First-principles data

| Formula | Theory | Remark | Electron barrier height [eV] | Hole barrier height [eV] |
|---|---|---|---|---|
| PtAl2 on 6H-SiC(000-1) | r2SCAN with HSE06 band edges | this method failed its lab check | 1.07 | 1.84 |
| hexagonal HfB2(0001) contact to hexagonal SrP(10-10) | r2SCAN+rVV10 with HSE06 band edges | this method failed a lab check: a barrier's change between two metals on one substrate | 0.21 | 0.93 |